DFT results

Q: What does DFT-HSE06 give for the complex formed by oxygen replacing phosphorus and interstitial hydrogen (O_P–H_i) in 3C-GaP (charge +1, spin 1/2, about Cs symmetry) (remark: this charge is never the stable one)?
A: The net spin magnetization summed over all Ga sites is 0.44 electrons, the net spin magnetization summed over all H sites is 0.25 electrons, the net spin magnetization summed over all O sites is 0.07 electrons and the net spin magnetization summed over all P sites is 0.24 electrons.

Q: What does DFT-HSE06 give for rhenium replacing gallium (Re_Ga) in monoclinic Ga2O3 (charge +2, spin 1, on the Ga site with 6 O at a mean 2.00 Å, about C1 symmetry)?
A: The net spin magnetization summed over all Ga sites is 0.06 electrons, the net spin magnetization summed over all O sites is 0.43 electrons and the net spin magnetization summed over all Re sites is 1.51 electrons.